First-principles data

Crystal	Case	Theory	Remark	Shortest adsorbate–surface W–O distance [Å]	d_min(H···Cl) for O-H···Cl hydrogen bonds donated by the surface [Å]	Maximum adsorption-induced W–Cl bond length change [Å]
WCl₅ adsorbed on germanium (100)-(2×1) with one OH and one H on every dimer, the OH groups lined up on the same side of the row	molecularly adsorbed at 0.78 per nm²	r²SCAN+rVV10	a bond of the surface opens	1.82	2.13	0.248